Computed values

According to B2GP-PLYP-D3(BJ)//ωB97X-D3(BJ), the gas-phase dissociative ionization e⁻ + ZnF(acac) → Zn(acac)⁺ + F + 2 e⁻ (acac: acetylacetonato) (remark: not checked against measurements) has a thermochemical threshold energy at 0 K of 12.09 eV. According to PBE0-D3(BJ)//ωB97X-D3(BJ), the gas-phase dissociative electron attachment e⁻ + Ge(OH)(dmamp) → Ge(OH)⁻ + dmamp (dmamp: 1-dimethylamino-2-methyl-2-propoxo) (remark: not checked against measurements) has a thermochemical threshold energy at 0 K of 3.60 eV. At the r2SCAN-D4//ωB97X-D3(BJ) level, the gas-phase electron-impact dissociative ionization GaH2(OH) + e⁻ → OH⁺ + GaH2 + 2e⁻ (remark: not checked against measurements) shows a thermochemical threshold energy at 0 K of 17.46 eV. At the CCSD(T)//ωB97X-D3(BJ) level, the gas-phase dissociative electron attachment e⁻ + GaMe3(CO) → GaMe2(CO) + CH3⁻ (remark: not checked against measurements) shows a thermochemical threshold energy at 0 K of 3.04 eV. According to PBE0-D3(BJ)//ωB97X-D3(BJ), the gas-phase dissociative electron attachment e⁻ + ZnH(OtBu) → ZnH + OtBu⁻ (remark: not checked against measurements) has a thermochemical threshold energy at 0 K of 1.96 eV. According to B2GP-PLYP-D3(BJ)//ωB97X-D3(BJ), the gas-phase dissociative ionization e⁻ + MoCl5(NHMe2) → MoCl4(NHMe2)⁺ + Cl + 2 e⁻ (remark: not checked against measurements) has a thermochemical threshold energy at 0 K of 9.92 eV. At the r2SCAN-D4//ωB97X-D3(BJ) level, the gas-phase ion-pair formation e⁻ + Fe(chd)(CO)2 → Fe(CO)2⁻ + chd⁺ + e⁻ (chd: 1,3-cyclohexadiene) (remark: not checked against measurements; the double hybrid and the other functionals disagree; a ground state's spin is unsure) shows a thermochemical threshold energy at 0 K of 9.20 eV. According to PBE0-D3(BJ)//ωB97X-D3(BJ), the gas-phase dissociative ionization e⁻ + iPrNH2 → NHiPr + H⁺ + 2 e⁻ (parent molecule: isopropylamine) has a thermochemical threshold energy at 0 K of 17.73 eV.